With r2SCAN shifted to the HSE06 gap, we obtain for LiHoZrS4 (Imma) a refractive index n (λ → ∞) of 2.46, an ε∞ of 6.03, a refractive index at a wavelength of 589 nm of 2.73, a Δn (long-wavelength limit) of 0.123, a birefringence (λ = 589 nm) of 0.268 and a direct absorption edge (α = 1 μm⁻¹) of 2.25 eV.